Calculated properties

aqueous [WO2(C6H4NO2)(OH)2]⁻, octahedral, singlet, ligand bound by 1 carboxyl O and 1 ring N; ligand, in any protonation state: picolinate
functional: B3LYP-D4/C-PCM with 12 explicit outer waters
mean bond length from W to the ligand's carboxyl O: 2.174 Å
mean bond length from W to the ligand's ring N: 2.370 Å
mean bond length from W to oxo: 1.760 Å
mean bond length from W to hydroxide: 1.941 Å
number of hydrogen bonds donated to the outer waters: 2
number of hydrogen bonds accepted from the outer waters: 6